First-principles data

formula; case; theory; remark; result
gaseous FeBr2(CO); name: dibromo(carbonyl)iron; binary-encounter-Bethe (BEB) theory on Hartree-Fock orbitals with an ωB97M-V threshold; "not checked against measurements; its ionization threshold is unsure"; "total cross section for ionization by electron impact at 10 eV 0.00650 Å²; total cross section for ionization by electron impact at 12 eV 0.531 Å²"
gaseous OsO2Cl2; name: dichlorodioxoosmium; binary-encounter-Bethe (BEB) theory on G0W0 levels//ωB97X-D3(BJ); not checked against measurements; "total cross section for ionization by electron impact at 10 eV 0.00517 Å²; total cross section for ionization by electron impact at 12 eV 0.221 Å²; total cross section for ionization by electron impact at 15 eV 1.47 Å²; total cross section for ionization by electron impact at 20 eV 4.63 Å²; total cross section for ionization by electron impact at 30 eV 9.13 Å²; total cross section for ionization by electron impact at 50 eV 13.1 Å²"
gaseous RhF(NH2); name: amidofluororhodium; binary-encounter-Bethe (BEB) theory on Hartree-Fock orbitals with an ωB97M-V threshold; "not checked against measurements; its ionization threshold is unsure; a ground state's spin is unsure"; total cross section for ionization by electron impact at 10 eV 0.0395 Å²
gaseous Pd(OH)(Me-amd); name: (N,N'-dimethylacetamidinato)(hydroxo)palladium; binary-encounter-Bethe (BEB) theory on G0W0 levels//ωB97X-D3(BJ); not checked against measurements; "total cross section for ionization by electron impact at 10 eV 0.640 Å²; total cross section for ionization by electron impact at 12 eV 1.92 Å²; total cross section for ionization by electron impact at 15 eV 4.39 Å²; total cross section for ionization by electron impact at 20 eV 9.51 Å²; total cross section for ionization by electron impact at 30 eV 16.8 Å²; total cross section for ionization by electron impact at 50 eV 23.1 Å²"
gaseous C2F3I; name: trifluoroiodoethylene; binary-encounter-Bethe (BEB) theory on G0W0 levels//ωB97X-D3(BJ); not checked against measurements; "total cross section for ionization by electron impact at 10 eV 0.0459 Å²; total cross section for ionization by electron impact at 12 eV 0.544 Å²; total cross section for ionization by electron impact at 15 eV 1.68 Å²; total cross section for ionization by electron impact at 20 eV 3.64 Å²; total cross section for ionization by electron impact at 30 eV 7.06 Å²; total cross section for ionization by electron impact at 50 eV 10.2 Å²"
gaseous PbI4; name: lead tetraiodide; binary-encounter-Bethe (BEB) theory on G0W0 levels//ωB97X-D3(BJ); "not checked against measurements; too low, as an outer core shell is left out"; "total cross section for ionization by electron impact at 10 eV 0.00520 Å²; total cross section for ionization by electron impact at 12 eV 3.04 Å²; total cross section for ionization by electron impact at 15 eV 8.58 Å²; total cross section for ionization by electron impact at 20 eV 15.3 Å²; total cross section for ionization by electron impact at 30 eV 22.7 Å²; total cross section for ionization by electron impact at 50 eV 26.2 Å²"
gaseous InCl2(OPh); name: dichloro(phenoxo)indium; binary-encounter-Bethe (BEB) theory on G0W0 levels//ωB97X-D3(BJ); not checked against measurements; "total cross section for ionization by electron impact at 10 eV 0.345 Å²; total cross section for ionization by electron impact at 12 eV 1.08 Å²; total cross section for ionization by electron impact at 15 eV 4.01 Å²; total cross section for ionization by electron impact at 20 eV 9.62 Å²; total cross section for ionization by electron impact at 30 eV 17.5 Å²; total cross section for ionization by electron impact at 50 eV 24.2 Å²"
gaseous SiCl(OH)2; name: chlorodihydroxosilicon; binary-encounter-Bethe (BEB) theory on G0W0 levels//ωB97X-D3(BJ); not checked against measurements; "total cross section for ionization by electron impact at 10 eV 0.106 Å²; total cross section for ionization by electron impact at 12 eV 0.294 Å²; total cross section for ionization by electron impact at 15 eV 1.25 Å²; total cross section for ionization by electron impact at 20 eV 3.40 Å²; total cross section for ionization by electron impact at 30 eV 6.58 Å²; total cross section for ionization by electron impact at 50 eV 9.36 Å²"
gaseous Cu(hfac)(vtms); name: (hexafluoroacetylacetonato)(vinyltrimethylsilane)copper; binary-encounter-Bethe (BEB) theory on Hartree-Fock orbitals with an ωB97M-V threshold; "not checked against measurements; its ionization threshold is unsure"; total cross section for ionization by electron impact at 10 eV 0.0802 Å²
gaseous YCl2(SMe); name: dichloro(methanethiolato)yttrium; binary-encounter-Bethe (BEB) theory on G0W0 levels//ωB97X-D3(BJ); not checked against measurements; "total cross section for ionization by electron impact at 10 eV 0.109 Å²; total cross section for ionization by electron impact at 12 eV 0.932 Å²; total cross section for ionization by electron impact at 15 eV 3.87 Å²; total cross section for ionization by electron impact at 20 eV 8.42 Å²; total cross section for ionization by electron impact at 30 eV 14.1 Å²; total cross section for ionization by electron impact at 50 eV 18.1 Å²"
gaseous SnH3(NHtBu); name: (tert-butylamido)trihydridotin; binary-encounter-Bethe (BEB) theory on G0W0 levels//ωB97X-D3(BJ); not checked against measurements; "total cross section for ionization by electron impact at 10 eV 0.206 Å²; total cross section for ionization by electron impact at 12 eV 0.671 Å²; total cross section for ionization by electron impact at 15 eV 2.93 Å²; total cross section for ionization by electron impact at 20 eV 7.61 Å²; total cross section for ionization by electron impact at 30 eV 14.1 Å²; total cross section for ionization by electron impact at 50 eV 18.9 Å²"
gaseous Zr(vinyl)(NMe2)3; name: tris(dimethylamido)(vinyl)zirconium; binary-encounter-Bethe (BEB) theory on G0W0 levels//ωB97X-D3(BJ); not checked against measurements; "total cross section for ionization by electron impact at 10 eV 1.22 Å²; total cross section for ionization by electron impact at 12 eV 3.23 Å²; total cross section for ionization by electron impact at 15 eV 7.05 Å²; total cross section for ionization by electron impact at 20 eV 15.3 Å²; total cross section for ionization by electron impact at 30 eV 26.8 Å²; total cross section for ionization by electron impact at 50 eV 35.8 Å²"